Simulation summary

compound, space group, theory, result
Zn3Rh2Mg2, C2/m, r2SCAN, width of hyperbolic range 0.00 eV; mean interband ε2 from 800 to 2500 nm 37
CaTl2Br8, C2/m, r2SCAN+rVV10, field gradient Vzz (Tl) -17.3 ×10²¹ V/m²; field gradient's asymmetry (Tl) 0.32; field gradient Vzz (Ca) -0.50 ×10²¹ V/m²; field gradient's asymmetry (Ca) 0.29; quadrupole coupling size (Ca) 0.497 MHz; highest NQR line (Ca) 0.106 MHz
IrK2Br2Cl4, I4/mmm, r2SCAN+rVV10, magnetic moment 0.11 μB per atom
La2Ge, Pnma, r2SCAN, site moments (Ge) -0.03 μB
ZnMgO2, P3m1, r2SCAN, "electrons per atom (filled shells, Zn 3d) 9.9; band centre from the valence band top (filled shells, Zn 3d) -4.64 eV; electrons per atom (filled shells, O 2p) 5.4; band centre from the valence band top (filled shells, O 2p) -2.18 eV"
ULa2O6, Immm, r2SCAN, "electrons per atom (filled shells, La 5d) 1.1; band centre from the valence band top (filled shells, La 5d) -2.43 eV; electrons per atom (filled shells, La 4f) 0.2; band centre from the valence band top (filled shells, La 4f) -1.23 eV; electrons per atom (filled shells, U 6d) 1.5; band centre from the valence band top (filled shells, U 6d) -3.21 eV"
LaZn2In2, I4/mmm, r2SCAN, volume 22.5 Å³ per atom
arsenopyrite-type RuSbTe, P2_1/c, r2SCAN + spin-orbit coupling, valence spin splitting 0.00 meV; valence spin splitting coefficient α 0.00 eV Å; conduction spin splitting 0.00 meV; conduction spin splitting coefficient α 0.00 eV Å
ScCuS2, P2/m, r2SCAN, hole mass (at 12° from a) 0.60 m_e; hole mass (at 12° from the normal to the ab plane) 0.83 m_e; hole mass (along b) 1.3 m_e
Al4ZnCu7, P-1, r2SCAN, nearest neighbours (Cu–Al) 2.49 Å; nearest neighbours (Cu–Cu) 2.50 Å; nearest neighbours (Cu–Zn) 2.54 Å
La3GeC, Pmc2_1, r2SCAN, absorption of a small sphere in water (400 to 700 nm) 14 μm²/μm³; absorption of a small sphere in water (700 to 1350 nm) 5.1 μm²/μm³
Zn2Au3La2, Cmcm, r2SCAN, mean Bader basin volume (La) 22.3 Å³; mean Bader basin volume (Au) 27.2 Å³; mean Bader basin volume (Zn) 15.9 Å³
C16H12Cl4N2, P2_1/c, r2SCAN+rVV10, volume 11.4 Å³ per atom
Zr2CoIrBi2, Pm, r2SCAN, energy above hull 15 meV/atom; cohesive energy 5.22 eV/atom; density 11.19 g/cm³; formation energy with spin-orbit coupling -0.534 eV/atom
VRb2I4Cl2, C2/m, r2SCAN+U+rVV10, formation energy -1.25 eV per atom
FeZr2H5, P4/ncc, r2SCAN, states at the Fermi level 0.20 per eV per atom
La2CaSe4, I-42d, r2SCAN + spin-orbit coupling, valence spin splitting 0.00 meV; conduction spin splitting 0.00 meV; conduction spin splitting coefficient α 0.06 eV Å
Ba3Pb2B3O9Br, C222_1, HSE06, calculated band gap 4.27 eV
Pd6Mg2P, Immm, r2SCAN, unscreened plasma energy of free electrons 3.82 eV; least unscreened plasma energy over polarisations 3.54 eV; lowest plasmon 16.52 eV; plasmonic quality −ε1/ε2 at 633 nm 0.54; sunlight absorbed by an opaque piece 39 %; daylight through a 10 nm film 37 %
La3Ga5Al6, Pmmn, r2SCAN, resistivity times mean free path along worst axis 51.5 ×10⁻¹⁶ Ω m²
SnScAuTe3, P2_1/m, r2SCAN+rVV10, mean Bader basin volume (Au) 23.9 Å³; mean Bader basin volume (Sc) 11.7 Å³; mean Bader basin volume (Sn) 25.4 Å³; mean Bader basin volume (Te) 35.3 Å³
Sn3AlZr5, P6_3/mcm, r2SCAN, states at Fermi level with spin-orbit coupling 0.64 per eV per atom
LaMgRu, P-62m, r2SCAN, mean Bader charge (La) 1.14 e; mean Bader charge (Mg) 1.39 e; mean Bader charge (Ru) -2.53 e
AuYCaSe3, Cmcm, HSE06, calculated band gap 1.92 eV